DFT results

CH* → C* + H* on Cu(111)
functional: r²SCAN+rVV10//rev-vdW-DF2
remark: not checked against measurements
energy change of the surface reaction, each species adsorbed on its own: 1.13 eV

amorphous SiO2 with 4.1 OH per nm², reaction O-H* + Hf(NMe2)4 → O-Hf(NMe2)3* + HNMe2 (Hf(NMe2)4 = tetrakis(dimethylamido)hafnium) at a full inhibitor layer of (3-aminopropyl)triethoxysilane (bound by APTES + H* → SiC7H18NO2* + C2H6O; 1.4 per nm²), less one molecule per cell,, 1.45 nm² cell
functional: r²SCAN+rVV10
remark: not checked against measurements; one patch of a glass that a learned potential made; the slab has a lower form
E(adsorbed products) − E(separated reactants): -2.23 eV
reaction energy from the separated reactants to the separated products: -1.78 eV

ligand dissociation over Si-terminated Mo3Si(110) (*Mo((CH3)3CN) → *Mo + *(CH3)3CN)
functional: optB88-vdW//rev-vdW-DF2
remark: this method puts whole depositions too far uphill
energy change of the surface reaction, each species adsorbed on its own: 0.40 eV

amorphous HfO2 film surface with an areal OH density of 6.7/nm², reaction MoO2Cl2 → MoO2Cl* + Cl* at a full inhibitor layer of 3-hexyne (bound by hexyne + H* → C6H11*; 2.5 per nm²), lateral cell area: 1.19 nm²
functional: optB88-vdW//r²SCAN+rVV10
remark: not checked against measurements; one patch of a glass that a learned potential made
E(adsorbed products) − E(separated reactants): -0.69 eV

reaction Mo(C6H6)(CO)3* + O* → Mo(cyclo[CCHCHCHCHCH])(CO)3* + OH* on Mo(110)
functional: optB88-vdW//rev-vdW-DF2
remark: this method puts whole depositions too far uphill
energy change of the surface reaction, each species adsorbed on its own: 0.99 eV

bare Ru(0001), reaction RuCpEt(CO)2 → C9H9O2Ru* + H* (by C-H scission; RuCpEt(CO)2 = dicarbonyl(cyclopentadienyl)(ethyl)ruthenium) at a full inhibitor layer of butanethiol (bound by BuSH → C4H9S* + ½ H2; 5.7 per nm²), less one molecule per cell,, 1.57 nm² cell
functional: optB88-vdW//r²SCAN+rVV10
remark: not checked against measurements
E(adsorbed products) − E(separated reactants): 0.17 eV

Si(100)-(2×1), with one H on each dimer atom, etch step (*Ge)2(*SiH)SiH + F2(g) → (*Ge)(*SiH)SiHF + *GeF (F2 breaking the Si-Ge back bond; Ge in place of two of the site's Si neighbours), 1.18 nm² cell
functional: ωB97M-V//r²SCAN+rVV10
remark: not checked against measurements
energy of the product relative to the separated reactants: -6.33 eV

decomposition of surface-bound CH2CHC to surface-bound CHCHC and hydrogen adatom on Rh(111)
functional: r²SCAN+rVV10//rev-vdW-DF2
remark: not checked against measurements; the slab's lower magnetic state isn't used
energy change of the surface reaction, each species adsorbed on its own: -0.09 eV

surface dissociation step CH2CHCH* + * → CHCHCH* + H* on Co/Si-terminated CoSi2(110)
functional: rev-vdW-DF2
remark: not checked against measurements
energy change of the surface reaction, each species adsorbed on its own: -0.37 eV

dissociation of SiI2N(C(CH3)(NCH3))(CH3)* into Me-amd* and SiI2* on the Si-terminated (011) surface of MnP-type RhSi (axes b < a < c), Me-amd: N,N'-dimethylacetamidinate
functional: RPBE//rev-vdW-DF2
remark: not checked against measurements
energy change of the surface reaction, each species adsorbed on its own: -0.63 eV

cyclo[CH2CH2CH2CH2CH2CH]* to cyclo[CH2CH2CH2CH2CHCH]* + H* over Si-terminated C54-TiSi2(111)
functional: rev-vdW-DF2
remark: not checked against measurements
energy change of the surface reaction, each species adsorbed on its own: 0.40 eV

amorphous InGaZnO4 with 6.9 OH per nm², reaction [C4H9S]* + Ru(tmm)(CO)3 → [C4H9S]Ru(tmm)(CO)2* + CO (Ru(tmm)(CO)3 = tricarbonyl(trimethylenemethane)ruthenium) at a full inhibitor layer of butanethiol (bound by BuSH + OH* → C4H9S* + H2O; 5.2 per nm²), 1.16 nm² cell
functional: rev-vdW-DF2//r²SCAN+rVV10
remark: not checked against measurements; one patch of a glass that a learned potential made; the slab has a lower form
E(adsorbed products) − E(separated reactants): 2.61 eV
reaction energy from the separated reactants to the separated products: 2.30 eV

H2(ads) → 2 H(ads) on mixed-terminated (Hf/N) HfN(100)
functional: optB88-vdW//rev-vdW-DF2
remark: not checked against measurements; the program warned about an electronic state
energy change of the surface reaction, each species adsorbed on its own: -0.73 eV

the reaction SiHCH3* → SiCH3* + H* on Si-terminated hexagonal MoSi2(10-11)
functional: r²SCAN+rVV10//rev-vdW-DF2
remark: not checked against measurements
energy change of the surface reaction, each species adsorbed on its own: -0.59 eV

elementary step BCl(ads) + H(ads) → HCl(ads) + B(ads) on Ni(111)
functional: rev-vdW-DF2
remark: not checked against measurements
energy change of the surface reaction, each species adsorbed on its own: 2.16 eV

amorphous Al2O3 with 7.2 OH per nm², reaction Mo(CO)6 → Mo(CO)5* + CO at a full inhibitor layer of ethanol (bound by EtOH + OH* → C2H5O* + H2O; 5.4 per nm²), less one molecule per cell,, 1.11 nm² cell
functional: r²SCAN+rVV10
remark: not checked against measurements; one patch of a glass that a learned potential made; the separated products may be too high; the slab has a lower form
reaction energy from the separated reactants to the separated products: 2.11 eV